DFT results

With HSE06-D3(BJ)//r2SCAN+rVV10, we obtain for the ligand transfer O* + Hhfac → O-H* + hfac*, which hands hfac to a top Si atom (originally bonded to 4 O) on amorphous SiO2 with 1.4 free OH per nm² (1.45 nm² cell) (remark: not checked against measurements; a higher saddle may lie on the way; one patch of a glass that a learned potential made; the barrier may be largely the molecule's release from another site; the site is in a strained three-membered ring; the surface is metastable, as it has a lower form) an activation energy from the adsorbed state of 1.02 eV, a ΔE<sub>TS</sub> (relative to the separated reactants) of 0.11 eV and an overall activation energy, taken as the largest climb from any state to a later one of 1.02 eV.
Calculations on the reaction Si-H* + GeCl4 → Si-Cl* + GeHCl3 on Si(100)-(2×1):H with one H per dimer atom (1.18 nm² cell) with rev-vdW-DF2//r2SCAN+rVV10 (remark: r2SCAN+rVV10 missed its lab check on barriers) yield an activation barrier from the adsorbed state of 1.21 eV and a saddle-point energy relative to the isolated reactants of 0.89 eV.